Computed values

Calculations on In₂Rh₄HfSi (space group P4/mmm) with r2SCAN yield a bulk modulus K of 195 GPa. With rigid-ion Morse (force field), we obtain for SnSrBaO₄ (space group Cmcm) a bulk modulus K of 104 GPa. With r2SCAN, we obtain for GaAlAs2 (space group C2/m) a bulk modulus K of 68 GPa. Calculations on IrTi₅ (space group Cmmm) with PBEsol yield a bulk modulus K of 152 GPa. Calculations on SnBrI (space group Pnma) (lattice fixed to that of SnClI) with rVV10 yield a bulk modulus K of 29 GPa. With PBEsol, we obtain for Ga₂Ir₂La (space group P4/nmm) a bulk modulus K of 148 GPa. Calculations on Ru₂SrSe₆ (space group P-31m) with PBEsol yield a bulk modulus K of 80 GPa. With HSE06, we obtain for InCaBr₃ (space group R3m) a bulk modulus K of 17 GPa. With HSE06, we obtain for RuMo₇ (space group Im-3m) (lattice fixed to that of V₇Ru) a bulk modulus K of 536 GPa. With r2SCAN, we obtain for Ti₃MgN (space group Pm-3m) a bulk modulus K of 149 GPa. With PET-MAD-S 1.6 (machine-learned potential), we obtain for ordered ScTe₀.₇₅Se₀.₂₅ (space group Cmmm) (Imma ordering, 42% unlike pairs) a bulk modulus K of 68 GPa. Calculations on SrZrTeO6 (space group P312) with SevenNet-l3i5 (machine-learned potential) yield a bulk modulus K of 84 GPa. With Stillinger-Weber (force field), we obtain for Zn₃CdS₂Se₂ (space group Pmm2) a bulk modulus K of 70 GPa. Calculations on In₂Lu (space group P6/mmm) with SevenNet-l3i5 (machine-learned potential) yield a bulk modulus K of 59 GPa. With PBEsol, we obtain for VTiAs2 (space group Pmc21) (on the lattice of VCrAs2) a bulk modulus K of 210 GPa. Calculations on In₄B₂Sb₃As₃ (space group P-4m2) with r2SCAN yield a bulk modulus K of 61 GPa. Calculations on Co2PtMn (space group Pmmm) with LDA (remark: not the ground state; doubtful) yield a bulk modulus K of 266 GPa. With PBEsol, we obtain for GaCuSiTe₄ (space group I-4) (lattice fixed to that of CuInSiTe₄) a bulk modulus K of 26 GPa. With r2SCAN, we obtain for PtCo₃Ge₄ (space group C2/m) a bulk modulus K of 161 GPa. Calculations on ordered In₀.₅Al₀.₅Cl₃ (space group C2) with rev-vdW-DF2 yield a bulk modulus K of 19 GPa. Calculations on silver(I) selenide (Ag₂Se) (space group Cmcm) with HSE06 yield a bulk modulus K of 22 GPa. With PBEsol, we obtain for Ta₂Mg₂O₇ (space group C2/m) a bulk modulus K of 109 GPa. Calculations on Be₂Cu₂Ca₃P₄ (space group P-3m1) with PET-OMAD-S (machine-learned potential) yield a bulk modulus K of 79 GPa. With SevenNet-0 (machine-learned potential), we obtain for Ni₃Ti₃GeSi₂ (space group Imm2) a bulk modulus K of 149 GPa. Calculations on CsAgSe (space group Cmcm) with r2SCAN yield a bulk modulus K of 14 GPa. With PET-OMAD-S (machine-learned potential), we obtain for Sn₆Ge₃Si₅ (space group R3m) a bulk modulus K of 56 GPa. With PET-OMAD-S (machine-learned potential), we obtain for GaAl₄P₄Bi (space group R3m) a bulk modulus K of 71 GPa. Calculations on WSnS₄ (space group Pmma) with PET-OMat-S (machine-learned potential) yield a bulk modulus K of 39 GPa. With PBEsol, we obtain for ZrVNbSb (space group I4/mmm) a bulk modulus K of 141 GPa. With PET-OMat-S (machine-learned potential), we obtain for Cu₅Ta₄ (space group I4/mmm) a bulk modulus K of 154 GPa. With PBEsol, we obtain for Ti2Fe2Rh2SiAl (space group P-4m2) a bulk modulus K of 224 GPa. Calculations on Ni₃Ti₅ (space group Im-3m) with PBEsol yield a bulk modulus K of 154 GPa.